First-principles data

1. As1 Au1 (Imma), constrained to the AuP lattice: optB88-vdW near-Fermi-level density of states (DOS, window half-width ≈ 0.2 eV) 0.034 states/eV per atom
2. Co1 Ge2 Ir1 (Pmn2₁), uniaxial [010] strain of +2%, laterally clamped: DFT-r2SCAN lowest Γ-point phonon frequency excluding acoustic modes (imaginary reported as negative) 79.49 cm-1
3. bromine monochloride (BrCl) (Cmcm), -1% (100) biaxial strain: r2SCAN+D3(BJ) (remark: doubtful: it relaxed to a cell whose proportions differ from the given one's by over 8%; without LO-TO splitting) top zone-centre optical mode 279 cm-1
4. Hf2 In2 O7 (C2/m): evGW@r2SCAN calculated Eg 4.8 eV